Computed values

Crystal; Space group; System; Theory; Remark; Result
Al3As2Sb; C222; -; PBEsol; -; formation energy -0.3 eV/atom
InGaS2Te; Imm2; -; PBE0; -; computed band gap 3.4 eV
rock-salt AgCl; Fm-3m; -1.5% uniaxial strain along [110]; PBEsol+D3; doubtful; hole mass (harmonic mean over directions) 0.617 m_e
Ba₃Cd₃SiGe₂; R32; -; SevenNet-0 (machine-learned potential); -; lowest optical phonon at the zone centre (negative if imaginary) 44.76 cm⁻¹
Nb₅CN₄; R3̄m; -; PBE; -; density of states within about 0.2 eV of the Fermi level 0.485 states/eV per atom
ordered Sc₀.₅In₀.₅N; P4/mmm; -; PBEsol; -; bulk modulus 196 GPa
ScPb₂TaO₆; Pmm2; -; LDA; -; computed band gap 2.4 eV
Ag3Cu3Sn2; P-6m2; +2.4% uniaxial strain along [1-100]; MACE-MPA-0 (machine-learned potential); -; volume 17 Å³/atom
LaYAl2O6; I-42m; +1.6% uniaxial strain along [100], other dimensions held; HSE06; -; computed smallest direct gap 5.206 eV
ordered Ba₀.₅Ca₀.₅TiO₃; P4/mmm; -0.5% uniaxial strain along [110]; r2SCAN; -; "energy relative to the unstrained cell 0.343 meV/atom; uniaxial stress, positive in tension -1.500 GPa"
Ti₂CCl₂; P3̄m1; -; LDA; -; volume 15 Å³/atom
Sn₃S₅Se; P3m1; -; PBE+D3(BJ); -; hole mass (harmonic mean over directions) 0.557 m_e
Cd₃In; Pm3̄m; -; PBEsol; without LO-TO splitting; highest zone-center phonon frequency 123 cm-1
BAlAsSb; P3m1; -; PBE; -; lowest optical phonon at the zone centre (negative if imaginary) 71.46 cm⁻¹
Ag5Cl3I2; Immm; -; GFN1-xTB (tight binding); -; elastic Debye temperature 157.0 K
MoAs; I4₁md; -; PBEsol; -; "density of states within about 0.2 eV of the Fermi level 0.705 states/eV per atom; mean Fermi velocity 3.414 10⁵ m/s; shear modulus (Hill average) 90.48 GPa; Young's modulus (Hill average) 236.6 GPa; elastic constant C11 323.2 GPa; elastic constant C12 172.9 GPa"